r2SCAN on r2SCAN+rVV10 geometries gives a Si atom (in H3OSi; bonded to 2 H and O, and to 2 O of the surface) of the adsorbed product of the step O-SiH2(NHtBu)* + H2O → O-SiH2(OH)* + tBuNH2 (earlier: SiH2(NHtBu)2 binds at O-H and loses NHtBu as tBuNH2) on hydroxylated m-HfO2(-111) slab with 2.3 singly coordinated and 2.3 bridge-bonded OH groups per nm² of surface (at a coverage of 0.76/nm²) (remark: the product may have lower forms) a Q_Bader of Si (ground state) of 3.01 e, a Bader charge on Si in the core-hole state, including the charge of the hole of 2.70 e and an adsorbate's uptake of Bader electrons in response to core ionisation (overstates the charge transfer) of 0.49. DFT (PBEsol) gives the band of the O-H stretch of weakly hydrogen-bonded OH bonded to Si (the 2nd highest in wavenumber of 3 such; one mode per cell) at the reacting site after the step Hf-O-H* + ZrCl4 → Hf-O-ZrCl3* + HCl (earlier: HfCl4 binds at O-H and loses Cl as HCl, then H2O replaces the grafted group's Cl with OH, releasing HCl (three times)) on (101)-oriented alpha-cristobalite SiO2 with 4.9 Q3 Si-OH surface sites per nm² (1.6 nm² surface cell) (remark: such values missed their lab check in r2SCAN+rVV10; the product may have lower forms) a harmonic vibrational frequency of 3538 cm⁻¹.